According to r²SCAN on HSE06 geometries, W substituting for Si in zinc-blende CSi (3C polytype, charge +1, spin 1/2, about D2d symmetry, nucleus: Si with 4 C at 1.87 to 1.90 Å, 3.13 Å from the atom with the most spin, mean of 8 alike) (remark: the isotropic part lacks core polarization) has an isotropic ²⁹Si hyperfine coupling a of -49.0 MHz and an axial ²⁹Si hyperfine coupling b (A∥ = a + 2b) of -3.01 MHz.
At the LAK on r²SCAN geometries level, an O atom (bonded to 3 In at 2.06 to 2.14 Å) in amorphous In-Ga-O with In:Ga = 3:1 (melt-quench model no. 8, without defects) (remark: such values missed their lab check; a learned potential made the glass) shows a quadrupole coupling C_Q of ¹⁷O of 4.39 MHz.